First-principles data

the reaction CH3N* → CH2N* + H* on Ru(0001) was studied in harmonic transition-state theory on RPBE//rev-vdW-DF2, where its lg(k_fwd/s⁻¹) at 200 °C equals 5.2, its lg(k_fwd/s⁻¹) at 300 °C equals 6.5, its lg(k_fwd/s⁻¹) at 400 °C equals 7.4 and its log10 of the reverse reaction rate per site in s⁻¹ at unit coverages and 300 °C equals 6.9. the decomposition of surface-bound CH3OH to surface-bound CH3O and H on Ir(111) with 13.6 coadsorbed F atoms per nm² (cell cross-section 1.03 nm^2) was studied in harmonic transition-state theory on rev-vdW-DF2 (remark: this method missed its lab check on clean surfaces' barriers), where its lg(k_fwd/s⁻¹) at 200 °C equals -2.6, its lg(k_fwd/s⁻¹) at 300 °C equals 0.3, its lg(k_fwd/s⁻¹) at 400 °C equals 2.3 and its log10 of the reverse reaction rate per site in s⁻¹ at unit coverages and 300 °C equals 9.0. the splitting of adsorbed CH3NH2 into adsorbed CH3NH and one hydrogen adatom on the silicon-terminated (10-11) plane of hexagonal MoSi2 was studied in harmonic transition-state theory on r2SCAN+rVV10//rev-vdW-DF2 (remark: the same calculation in rev-vdW-DF2 missed its lab check on barriers), where its lg(k_fwd/s⁻¹) at 200 °C equals 4.6, its lg(k_fwd/s⁻¹) at 300 °C equals 6.1, its lg(k_fwd/s⁻¹) at 400 °C equals 7.1, its log10 of the reverse reaction rate per site in s⁻¹ at unit coverages and 300 °C equals -0.2 and its log10 of the reaction probability per incident gas molecule at 300 °C equals 0.0. N2H4* → NH2NH* + H* on Mo(110) precovered with 7.1 NH/nm² (cell cross-section 1.12 nm^2) was studied in harmonic transition-state theory on rev-vdW-DF2 (remark: this method missed its lab check on clean surfaces' barriers; the layer has a lower arrangement that the search missed; the layer rearranges into a higher form than its reference, and a lower one may exist; the search may have missed a lower arrangement of the layer), where its lg(k_fwd/s⁻¹) at 200 °C equals 8.1, its lg(k_fwd/s⁻¹) at 300 °C equals 9.0 and its lg(k_fwd/s⁻¹) at 400 °C equals 9.6. BHF(ads) → BH(ads) + F(ads) on the Rh(211) surface was studied in harmonic transition-state theory on RPBE//rev-vdW-DF2 (remark: a lower path, on which other bonds change too, may exist), where its lg(k_fwd/s⁻¹) at 200 °C equals 1.5, its lg(k_fwd/s⁻¹) at 300 °C equals 3.4, its lg(k_fwd/s⁻¹) at 400 °C equals 4.7 and its log10 of the reverse reaction rate per site in s⁻¹ at unit coverages and 300 °C equals 1.8. Within harmonic transition-state theory on rev-vdW-DF2, the surface reaction Ta(NH2)F(ads) + H(ads) → Ta(NH2)(ads) + HF(ads) on N-terminated ε-TaN(10-11) (remark: this method missed its lab check on barriers; freeing the products takes more than this barrier; a much lower path may exist; a reactant or product has no intact minimum) is found to have a log10 k_fwd (s⁻¹ per site, unit coverages) at 200 °C of -22.1, a log10 k_fwd (s⁻¹ per site, unit coverages) at 300 °C of -15.7 and a log10 k_fwd (s⁻¹ per site, unit coverages) at 400 °C of -11.2. Within harmonic transition-state theory on RPBE//rev-vdW-DF2, *CH3N → *CH2N + *H on TaSi2(10-12) (Si-terminated) (remark: the surface itself rearranges) is found to have a lg(k_fwd/s⁻¹) at 200 °C of 2.0, a lg(k_fwd/s⁻¹) at 300 °C of 3.9, a lg(k_fwd/s⁻¹) at 400 °C of 5.2 and a log10 of the reverse reaction rate per site in s⁻¹ at unit coverages and 300 °C of 7.8. Within harmonic transition-state theory on optB88-vdW//rev-vdW-DF2, the reaction Ti(Cp)* + H* → Ti* + CpH* on Si-terminated C49-TiSi2(021) (axes a < c < b) (remark: the same calculation in rev-vdW-DF2 missed its lab check on barriers; only an estimate, as no saddle converged) is found to have a log10 k_fwd (s⁻¹ per site, unit coverages) at 200 °C of -15.3, a log10 k_fwd (s⁻¹ per site, unit coverages) at 300 °C of -10.2, a log10 k_fwd (s⁻¹ per site, unit coverages) at 400 °C of -6.7 and a log10 of the reverse reaction rate per site in s⁻¹ at unit coverages and 300 °C of 8.6.